Calculated properties

Compound  Space group  System  Theory  Cubic forces at classical thermal displacements percent of harmonic  Four phonon percent of heat carrying phonons scattering  Tunnelling percent of conductivity
MgAg5SbO6  No. 163  evaluated at temperature T = 300 K  r2SCAN  19  23  17
CsErSiS4  P212121  at 300 K  r2SCAN+rVV10  17  11  11
InPt2Ti2Sb  No. 122  evaluated at temperature T = 300 K  r2SCAN  15  5  3
SrZnAs2O7  P21/c  at 300 K  r2SCAN  16  8  19